At the TASK on r2SCAN geometries level, SrTiO3 in the cubic Pm-3m structure with 4.17% of the O atoms replaced by H (2.1×10²¹ cm⁻³) (non-SOC calculation, ordered array of neutral impurities, host at its undoped r2SCAN lattice constants) (remark: the same calculation in HSE06 missed its lab check) shows a theoretical shift in band-gap energy when the undoped host is given as many electrons, balanced by a uniform positive background charge of 0.203 eV, a conductivity effective mass of the undoped host with an equal electron concentration in jellium of 0.807 m0 and a Drude plasma frequency of the pristine host with the same electron concentration and a uniform compensating background of 1.89 eV.
At the HISS level, P on Si's site next to a vacancy of C in 4H-SiC in P63mc (on the quasi-cubic site of C and the quasi-cubic site of Si, net spin 0 μB at charge +1 and 1 μB at charge 0, in a metastable form at charge +1) (remark: the carrier changes its orbital on the way; from an extrapolated curve; such barriers missed their lab check, and real ones can be far lower) shows a classical electron capture barrier at charge +1 from the configuration coordinate diagram of 0.19 eV.
At the RPBE on r2SCAN geometries level, Bi diffusion via vacancies in zirconium diboride in P6/mmm (occupying the Zr lattice site, associated with a missing Zr atom) (remark: the same calculation in r2SCAN missed its lab check; may not be converged with the cell's size; an upper bound) shows an activation energy of diffusion at a fixed vacancy concentration of 4.76 eV.
According to r2SCAN+rVV10, a surface N atom (bonded to 3 Ti, and to Al of the adsorbate; level with the adsorbate-free surface's top heavy atom) beside intact adsorbed AlMe2Cl on TiN(111) with a complete NH monolayer at the would-be N positions (adsorption density 1.08 nm⁻²) (remark: an idealized termination; a bond of the surface opens) has a N-Ti bond distance of 2.01 Å and a N–Al bond length to the adsorbate of 1.93 Å.
According to G0W0@ωB97X-D3(BJ)//ωB97X-D3(BJ), gaseous V(vinyl)Cl3 (name: trichloro(vinyl)vanadium) (remark: not checked against measurements) has a negative of the energy of occupied level 1 relative to vacuum, counted from the highest, degenerate levels grouped of 9.5 eV, a negative of the energy of occupied level 2 relative to vacuum, counted from the highest, degenerate levels grouped of 10.8 eV, a negative of the energy of occupied level 3 relative to vacuum, counted from the highest, degenerate levels grouped of 11.2 eV, a negative of the energy of occupied level 4 relative to vacuum, counted from the highest, degenerate levels grouped of 11.5 eV, a negative of the energy of occupied level 5 relative to vacuum, counted from the highest, degenerate levels grouped of 12.1 eV and a negative of the energy of occupied level 6 relative to vacuum, counted from the highest, degenerate levels grouped of 12.5 eV.
According to HSE06, C on Al's site next to Ge on Al's site in α-Al2O3 in R-3c (charge -1, spin 1/2, about C3 symmetry, nucleus: Al with 6 O at 1.84 to 1.98 Å, 3.1 Å from the atom with the most spin, mean of 3 alike) (remark: this charge is never the stable one; the isotropic part lacks core polarization) has an isotropic hyperfine parameter a for ²⁷Al of 4.37 MHz and a ²⁷Al anisotropic hyperfine constant b (A∥ = a + 2b) of 0.67 MHz.
According to PBEsol on HSE06 geometries, the V_O-F_O complex in A-lanthana (charge -3, spin 1, on the O site with 6 La at a mean 2.73 Å and the O site with 4 La at a mean 2.39 Å, about C1 symmetry) (remark: the ground state is unsure) has an integrated spin density summed over all F sites of 0.06 electrons, an integrated spin density summed over all La sites of 1.35 electrons and an integrated spin density summed over all O sites of 0.59 electrons.
According to r2SCAN+rVV10, the reaction Al-O + H2 → Al-H + H-O of one molecule with one Al-O bond in a-LaAlO3 (at one 1.78 Å bond picked for a low transition state, with the attacked Al bonded to 4 O, and the leaving O to 3 Al and 1 La at angles of 91°, 92° and 175° to the bond, in the product) (remark: a learned potential made the glass; other bonds change too; the attacked bond doesn't fully break) has an Al(attacked)–O(leaving) distance of 2.01 Å, an Al–H distance (attacked atom to the molecule's attacking atom) of 1.67 Å, an attacking hydrogen–transferred hydrogen separation of 1.84 Å and a separation between the departing oxygen and the hydrogen being transferred of 0.98 Å.
According to HSE06 ΔSCF on r2SCAN geometries, a Ga atom (with a share of the trapped electrons; neighbours O at 1.89, 1.93 and 1.96 Å; nearest metal Ga at 2.44 Å; 1.55 Å from the defect) at an O vacancy (charge 0; the missing O was bonded to 2 Ga and 1 Zn; nearest metals Ga at 1.6 Å, Ga at 1.9 Å, Zn at 2.6 Å, Ga at 3.0 Å and Ga at 3.1 Å) in a-In–Ga–Zn–O with cation ratio In:Ga:Zn = 1:2:1 (remark: not checked against measurements; a learned potential made the glass) has a Ga 2p BE shift vs. mean Ga BE of the defect-free film of -0.07 eV.
According to r2SCAN+rVV10, a surface O atom (bonded to Si, and to Sn of the adsorbate; accepting an H bond from O; 0.4 Å below the adsorbate-free surface's top heavy atom) beside the adsorbed product of the step O-H* + Sn(NMe2)4 → O-Sn(NMe2)3* + HNMe2 on SiO2 (amorphous, 4.1 surface OH per nm²) (adsorption density 0.69 nm⁻²) (remark: one small patch, and a learned potential made the glass; the surface is metastable, as it has a lower form; the product may have lower forms) has an O-Si bond distance of 1.61 Å, an O–Sn bond length to the adsorbate of 2.01 Å and a H···A hydrogen-bond length (accepted from O) of 1.84 Å.
According to r2SCAN+rVV10, vacancy-compensated C-doped Hf0.5Zr0.5O2 (monoclinic, P21/c) with 3.12% C on anion sites and 3.12% vacancies on O sites (fully relaxed Hf16Zr16C2O60 supercell, one special quasi-random structure) has a density ρ of 7.884 g/cm^3 and an effective polar phonon frequency of 352 1/cm.
According to HSE06 on r2SCAN geometries, an O atom (bonded to 2 In and 2 Ga at 1.87 to 2.56 Å) in amorphous indium-gallium oxide (1:1 In:Ga) (quenched sample no. 5, free of defects) (remark: such values missed their lab check; a learned potential made the glass; the sign means little, as η is near 1) has a C_Q(¹⁷O) of -3.13 MHz.
At the RPBE at r2SCAN's lattice level, the Si_Ga-Mg_Ga complex in wurtzite gallium nitride (defect charge 0, C1 point symmetry) shows an average distance between the defect Si atom and 4 neighboring N atoms of 1.777 Å.
At the r2SCAN molecular dynamics level, the recoil ejection of AsCl from the surface of initially adsorbate-free GaAs(110) slab with Cl added at an areal density of 1.5 nm⁻² (6.19 eV center-of-mass recoil of AsCl along the outward normal, with its As atom 1.99 Å below the highest atom and 3 As-Ga bonds to the substrate, cell area 1.35 nm², T = 0 K, one trajectory) shows an increase in potential energy at t = 16.25 fs of 0.63 eV, an increase in potential energy at t = 33.61 fs of 1.74 eV, an increase in potential energy at t = 52.86 fs of 2.69 eV, an increase in potential energy at t = 76.21 fs of 3.48 eV, an increase in potential energy at t = 107.47 fs of 4.16 eV and an increase in potential energy at t = 147.66 fs of 4.42 eV.
At the harmonic transition-state theory on r2SCAN+rVV10//rev-vdW-DF2 level, the reaction Si(CH3)3(OCH(CH2N(CH3)2)(CH3))* → Si(CH3)2(OCH(CH2N(CH3)2)(CH3))* + CH3* on Ni(111) (remark: the same calculation in rev-vdW-DF2 missed its lab check on barriers) shows a log10 of the forward rate coefficient in s⁻¹ at 200 °C of -7.2, a log10 of the forward rate coefficient in s⁻¹ at 300 °C of -3.9, a log10 of the forward rate coefficient in s⁻¹ at 400 °C of -1.6, a log10 kb (s⁻¹ per site, unit coverages) at 300 °C of -9.1 and a log10 of the reactive sticking probability at 300 °C of -8.1.
At the HSE06 level, the Sc_Zr-Cl_O complex in baddeleyite (zirconium dioxide) (charge -1, spin 1/2, on the O site with 3 Zr at a mean 2.09 Å, about C1 symmetry, nucleus: Sc with 6 O at 2.03 to 2.61 Å and 1 Cl at 2.40 Å, part of the defect, 4.63 Å from the atom with the most spin) (remark: transition-metal guests' couplings missed their lab check) shows a scandium-45 isotropic hyperfine constant of 0.64 MHz and a b(⁴⁵Sc) (where A∥ = a + 2b) of 0.17 MHz.
At the PBEsol on r2SCAN geometries level, Sb diffusion via vacancies in ruthenium monosilicide in Pm-3m (from substitutional Sb on the Ru sublattice plus an Ru vacancy, the most stable pair having Sb on an Si site) (remark: not checked against measurements; may not be converged with the cell's size; the host rearranges differently round the pair and the lone vacancy) shows a solute–vacancy binding energy (positive = attractive) of 0.63 eV.
According to LAK ΔSCF on r2SCAN geometries, an O atom (neighbours Ga at 1.87 Å (which has 5 O), Ga at 1.88 Å (5 O), In at 2.07 Å (6 O); 3.24 Å from the defect) at an O vacancy holding one H (charge +1; as H on metal; the missing O was bonded to 2 In and 1 Ga; nearest metals Ga at 1.9 Å, In at 2.7 Å, Ga at 3.0 Å, Ga at 3.2 Å and In at 3.2 Å) in amorphous indium-gallium oxide (1:2 In:Ga) (remark: not checked against measurements; a learned potential made the glass; without the cell's charged background, about 0.2 eV higher per unit of positive charge) has an O 1s BE shift vs. mean O BE of the defect-free film of -1.05 eV.
According to rev-vdW-DF2//r2SCAN+rVV10, the reaction NH2* + H2S → SH* + NH3 (surface group's replacement) on amorphous Si3N4 with 4.3 NH2 and 4.3 NH per nm² (1.16 nm² supercell) (remark: not checked against measurements; one patch of a glass that a learned potential made) has a ΔE_ads of the pre-reaction complex (negative when bound) of -0.51 eV and a ΔE from infinitely separated reactants to infinitely separated products for the best of the sites tested of -0.22 eV.
According to a mean-field microkinetic model on rev-vdW-DF2 (worse than guessing on published processes), an AB-type thermal ALD process for Rh on Rh(100) (A = Rh(C2H4)2(acac), B = HCOOH) (doses: 10 Pa for 2 s then 100 Pa for 10 s, with 5 s purges, acac: acetylacetonate) (remark: this model missed its lab check; the model has no sink for the precursor's carbon, so any that stays limits growth; rests on which adsorbates are assumed to crowd each other; the precursor may go on decomposing, so the real window may end far lower; the film may be impure) has a lower limit of the ALD temperature window (scanned from 50 to 400 °C) of 400 °C.
At the HSE06 on r2SCAN geometries level, a Ga atom (with a share of the trapped electrons; neighbours O at 1.87, 1.95 and 2.01 Å; nearest metal Zn at 2.49 Å; 1.68 Å from the defect) at an O vacancy (charge 0; the missing O was bonded to 2 Ga and 1 Zn; nearest metals Zn at 1.6 Å, Ga at 1.7 Å, Ga at 2.4 Å, Ga at 3.1 Å and Ga at 3.2 Å) in amorphous gallium-zinc oxide (2:1 Ga:Zn) (remark: such values missed their lab check; a learned potential made the glass) shows a ⁷¹Ga quadrupolar coupling constant C_Q of -32.6 MHz and an asymmetry ηQ of the quadrupole coupling tensor of 0.53.
At the r2SCAN-D4//rev-vdW-DF2 level, Fe(C11H18NS)(C5H5) in solid form (molecular crystal, SG P21/c, 4 f.u./primitive cell, disordered structure treated as ordered) (remark: the same calculation in rev-vdW-DF2 missed its lab check on differences between like compounds) shows an energy of sublimation in the static-lattice approximation of 107.3 kJ mol⁻¹, an enthalpy of sublimation at 298 K, estimated as the static sublimation energy minus 2RT of 102.4 kJ mol⁻¹ and a D4 dispersion correction to the static sublimation energy of 72.5 kJ mol⁻¹.
According to PBEsol ΔSCF on r2SCAN+rVV10 geometries, a C atom (bonded to 3 H and C; C-C 1.53 Å; one of 2 alike) of intact adsorbed AlEt3 on bare W(110) slab (adsorption density 0.88 nm⁻²) (remark: its lab check passed, but had no case like this; at best metastable, as a reacted form is lower) has an EB(C 1s) (EF = 0, calibrated to one experimental line) of 284.63 eV.
At the HSE06 level, the oxygen vacancy (V_O) close to the interface of ZnO(11-20) with amorphous Al2O3 (0.5 Å into the amorphous Al2O3 from interface 1, at a site bonded to 2 Al + 1 Zn, Fermi level at the VBM of ZnO, against O2 molecules) (remark: one site in one model; not checked against measurements) shows a formation energy, charge state 0 of 5.71 eV.
At the RPBE//r2SCAN+rVV10 level, the reaction O-H* + In(NMe2)3 → O-In(NMe2)2* + HNMe2 (first ligand exchange) on hydroxylated β-Ga2O3 substrate, (010) face, OH site density 5.8 nm^-2 (terminal) and 5.8 nm^-2 (bridging) (1.37 nm² surface cell) (remark: r2SCAN+rVV10 missed its lab check on barriers; a barrierless path may exist) shows an ETS − E(separated reactants) of -0.20 eV and a reverse reaction barrier relative to the adsorbed product state of 0.04 eV.
According to r2SCAN, C GB diffusion in fcc Cu (along the Σ3(112)[1-10] STGB) (remark: this method missed its lab check) has a ΔE_seg (reference: most stable solute site in bulk Cu, negative = segregation favored) of -0.57 eV.
According to rev-vdW-DF2, parallel-aligned 2L GaS under interlayer sliding from AbbA-BccB to AbbA-CaaC stacking (8 GPa pressure applied perpendicular to the layers, first letter is the lowest site, anion sites in capitals) (remark: not checked against measurements; this method probably binds layers somewhat too strongly) has a potential energy barrier for sliding one layer over the other of 73.63 meV per unit cell and an interlayer slip barrier per unit interface area of 6.558 meV/Å².
According to RPBE//rev-vdW-DF2, the reaction AlFI3* → AlFI2* + I* on Al-terminated D023-ZrAl3(110) has an activation energy from the adsorbed reactant of 0.51 eV.
At the r2SCAN+rVV10 + harmonic transition-state theory on rescaled r2SCAN geometries and vibrations level, Cl_i diffusion in AlCTa2 in P63/mmc (transport along [001], the axis of lowest mobility) (remark: not checked against measurements) shows a log₁₀ D (D in m²/s) at 100 °C of -94.2, a log₁₀ D (D in m²/s) at 400 °C of -54.7, a log₁₀ D (D in m²/s) at 800 °C of -36.5, a diffusion Ea (local Arrhenius slope, 400 °C) of 6.55 eV and a log10 of the diffusion pre-exponential factor D0 (m²/s) at 400 °C of -5.7.
According to r2SCAN ΔSCF on r2SCAN+rVV10 geometries, a surface Si atom (bonded to 4 Ni and Si, and to N of the adsorbate; 0.1 Å above the adsorbate-free surface's top heavy atom) beside intact adsorbed SiH3(NEt2) on bare NiSi(010), in the setting Pnma, whose b is the shortest axis (coverage 0.89 per nm²) (remark: its lab check passed, but had no case like this; the thin slab distorts; the surface is metastable, as it has a lower form) has an EB(Si 2p3/2) (EF = 0, calibrated to one experimental line) of 100.21 eV, an EB(Si 2p3/2) − EB(substrate Si 2p3/2) of 0.64 eV, a Si 2p3/2 XPS shift due to initial-state effects, measured from the substrate's own peak of 0.61 eV and a relaxation contribution to the Si 2p3/2 chemical shift with respect to the substrate peak of 0.03 eV.
At the harmonic transition-state theory on r2SCAN+rVV10//rev-vdW-DF2 level, the RhCl(CO)2* → RhCl(CO)* + CO* step on a mixed Al/Rh-terminated RhAl(110) slab carrying 5.9 co-adsorbed Cl per nm² (surface cell area 1.01 nm²) (remark: the same calculation in rev-vdW-DF2 missed its lab check on clean surfaces' barriers; an adsorbed state may be short-lived; may be too fast, as any rise to the separated fragments isn't counted) shows a log10 of the forward rate coefficient in s⁻¹ at 200 °C of 5.1, a log10 of the forward rate coefficient in s⁻¹ at 300 °C of 6.3 and a log10 of the forward rate coefficient in s⁻¹ at 400 °C of 7.2.
According to HSE06, an N vacancy near the interface of pseudomorphic Al0.5Ga0.5N on GaN(0001) (0.9 Å into the GaN from interface 2 (N-face (000-1) GaN against Al0.5Ga0.5N), site bonded to 1 Al + 3 Ga) (remark: one site in one model) has a net spin magnetic moment in charge state 0 of 1 μ_B, a shortest Ga–Ga internuclear distance across the vacancy with defect charge q = 0 of 2.90 Å and a maximum on-site spin moment from Hirshfeld partitioning, on Ga, charge state 0 of 0.20 μ_B.